DFT results

GGA-PBEsol predicts that hexagonal Co2AgCu (P-6m2) has a N(E) within ~0.2 eV of E_F of 1.053 states/eV per atom, a mean Fermi velocity ⟨v_F⟩ of 3.087 10⁵ m/s, a spin polarization around the Fermi energy of -70.06 %, a polycrystalline shear modulus in the Voigt-Reuss-Hill approximation of 65.09 GPa, an E_VRH of 173.3 GPa and an elastic constant C11 of 290.9 GPa.

GGA-PBEsol predicts that InB2AlN4 (P3m1) (remark: doubtful) has a static ε_r of 14.

GGA-PBE gives orthorhombic YScIn2N4 (Pmm2) (under uniaxial strain of +0.8% in the [100] direction) a maximum distance from Sc to its first-shell neighbors of 2.365 Å and a ⟨ε_⊥⟩ of -0.178 %.

GGA-PBEsol predicts that trigonal CdHgSSe (P3m1) (under uniaxial strain of +0.8% in the [0001] direction) has a unit cell dimension a of 4.227 Å, a c-axis length of 6.967 Å, a crystal density of 6.532 g/cm³, a nearest-neighbor distance averaged over all atoms of 2.566 Å, a smallest first-neighbour distance of cadmium of 2.537 Å and a maximum distance from Cd to its first-shell neighbors of 2.620 Å.